Crystal	System	Method	Remark	Result
O-site Cl dopant in a-InGaZnO4 (3 K/ps quench)	at an O site originally bonded to Zn at 1.98 Å, In at 2.15 Å, In at 2.17 Å, In at 2.19 Å, Fermi level at the conduction band minimum, against ½Cl2 and ½O2	DD-PBE0	a learned potential made the glass; not checked against measurements; one site in one model; includes a lasting rearrangement of the glass	formation energy in charge state -1 3.61 eV
gaseous PtClI(CO)2	-	ωB97X-D3(BJ)	-	dipole moment 4.95 D